Within PET-MAD-S 1.6 (machine-learned potential), La2Ir2Pt2P3 (I-4m2) is found to have a formation enthalpy of -1.2 eV per atom.

monoclinic Y2FeC2 (C2/m) was studied in MACE-MPA-0 (machine-learned potential), where its formation enthalpy equals -0.3 eV per atom.